{"formula": "COOH adsorbed on Ru(0001) precovered with 2.0 CH2CHCHCH2 per nm²", "case": "1.02 nm² cell", "xc": "rev-vdW-DF2", "net QTAIM charge on the adsorbate [e]": -0.50, "ΔΦ_ads [eV]": 0.23, "ω_max of the adsorbate (harmonic) [1/cm]": 3509}
{"formula": "O-precovered Rh(211) (7.9 O per nm²) with adsorbed RhCl(PF3)2", "case": "slab cell with a surface area of 1.78 nm²", "xc": "rev-vdW-DF2", "remark": "the surface itself rearranges; the layer rearranges into a higher form than its reference, and a lower one may exist; it may split as it lands", "net QTAIM charge on the adsorbate [e]": -0.16, "ΔΦ_ads [eV]": 0.19, "ω_max of the adsorbate (harmonic) [1/cm]": 858}
{"formula": "HCO on the (111) surface of iridium precovered with 7.8 CO species per nm²", "case": "slab cell with a surface area of 1.03 nm²", "xc": "rev-vdW-DF2", "remark": "the layer rearranges into a higher form than its reference, and a lower one may exist", "net QTAIM charge on the adsorbate [e]": -0.24, "ΔΦ_ads [eV]": -0.16, "ω_max of the adsorbate (harmonic) [1/cm]": 2901}
{"formula": "HfH(cyclo[CCHCHCHCH])Cp(NH) adsorbed on Hf/N-terminated HfN(100)", "xc": "rev-vdW-DF2", "net QTAIM charge on the adsorbate [e]": -1.45, "ΔΦ_ads at an area of 1.54 nm² per adsorbate [eV]": 0.44, "ω_max of the adsorbate (harmonic) [1/cm]": 3449}
{"formula": "XeF2 + bare rutile TiO2(110) system", "case": "associative (non-dissociative) adsorption at 0.87 nm⁻²", "xc": "r2SCAN+rVV10", "remark": "at best metastable, as a reacted form is lower in r2SCAN+rVV10", "net atoms-in-molecules (Bader) charge on the adsorbate [e]": 0.04, "adsorption-induced change in vacuum level, ΔE_vac [eV]": -0.55}
{"formula": "atomic Rh adsorbed on Al/Rh-terminated RhAl(110) precovered with 11.9 Al per nm²", "case": "slab cell with a surface area of 1.01 nm²", "xc": "rev-vdW-DF2", "net QTAIM charge on the adsorbate [e]": -2.03, "ΔΦ_ads [eV]": -0.09, "ω_max of the adsorbate (harmonic) [1/cm]": 150}
{"formula": "SiH3 adsorbed on Mo(110) precovered with 1.7 acac per nm²", "case": "1.75 nm² cell, acac: acetylacetonate", "xc": "rev-vdW-DF2", "remark": "an adsorbed state may be short-lived; the search may have missed a lower arrangement of the layer", "net QTAIM charge on the adsorbate [e]": -0.58, "ΔΦ_ads [eV]": 0.04, "ω_max of the adsorbate (harmonic) [1/cm]": 2078}
{"formula": "SiH2I2 on Si-terminated IrSi(011) (cell axes b < a < c) pre-covered with 7.6 Si/nm²", "case": "slab cell with a surface area of 1.57 nm²", "xc": "rev-vdW-DF2", "net QTAIM charge on the adsorbate [e]": 0.01, "ΔΦ_ads [eV]": -0.23, "ω_max of the adsorbate (harmonic) [1/cm]": 2196}
{"formula": "Ru(C6H6)(chd) adsorbed on Al-terminated RuAl(100) precovered with 16.1 H per nm²", "case": "1.61 nm² cell, chd: 1,3-cyclohexadiene", "xc": "rev-vdW-DF2", "net QTAIM charge on the adsorbate [e]": -1.34, "ΔΦ_ads [eV]": -1.16, "ω_max of the adsorbate (harmonic) [1/cm]": 3075}
{"formula": "CoH(PF3)4* on Co/Si-terminated CoSi(100) precovered with 5.1 P*/nm²", "case": "slab cell with a surface area of 1.56 nm²", "xc": "rev-vdW-DF2", "net QTAIM charge on the adsorbate [e]": -0.10, "ΔΦ_ads [eV]": -0.01, "ω_max of the adsorbate (harmonic) [1/cm]": 1933}
{"formula": "atomic H adsorbed on Si-terminated NbSi2(10-12) precovered with 5.2 I per nm²", "case": "1.53 nm² cell", "xc": "rev-vdW-DF2", "net QTAIM charge on the adsorbate [e]": -0.62, "ΔΦ_ads [eV]": 0.05, "ω_max of the adsorbate (harmonic) [1/cm]": 1973}
{"formula": "CoCl2 adsorbed on Si-terminated CoSi2(111) precovered with 3.6 N(CH3)2 per nm²", "case": "1.12 nm² cell", "xc": "rev-vdW-DF2", "net QTAIM charge on the adsorbate [e]": -1.02, "ΔΦ_ads [eV]": 0.80, "ω_max of the adsorbate (harmonic) [1/cm]": 307}
{"formula": "NO adsorption on clean P6_3mc ZnO(10-10)", "case": "associative (non-dissociative) adsorption at 0.75 nm⁻²", "xc": "r2SCAN+rVV10", "net atoms-in-molecules (Bader) charge on the adsorbate [e]": -0.05, "adsorption-induced change in vacuum level, ΔE_vac [eV]": -0.15, "size of the Hirshfeld-partitioned spin moment on the adsorbed species [μB]": 0.90}
{"formula": "HNMe2 adsorbed on bare 4H-SiC(11-20)", "case": "coverage 0.93 per nm², intact", "xc": "r2SCAN+rVV10", "net atoms-in-molecules (Bader) charge on the adsorbate [e]": -0.01, "adsorption-induced change in vacuum level, ΔE_vac [eV]": -1.20}
{"formula": "SiH3SiH2* on Si-terminated tetragonal MoSi2(112) with Cl* preadsorbed at 8.1 nm⁻²", "case": "slab cell with a surface area of 1.24 nm²", "xc": "rev-vdW-DF2", "remark": "the surface itself rearranges; the layer rearranges into a higher form than its reference, and a lower one may exist; the layer has a lower arrangement that the search missed; may include a further rebuilding of the surface", "net QTAIM charge on the adsorbate [e]": 0.30, "ΔΦ_ads [eV]": -0.30, "ω_max of the adsorbate (harmonic) [1/cm]": 2185}
{"formula": "cyclo-CCHCHCHCH adsorption structure on Ti5Si3(0001) with Si/Ti surface termination", "xc": "rev-vdW-DF2", "remark": "the program warned about an electronic state", "net QTAIM charge on the adsorbate [e]": -1.20, "ΔΦ_ads at an area of 1.44 nm² per adsorbate [eV]": -0.37, "ω_max of the adsorbate (harmonic) [1/cm]": 3147}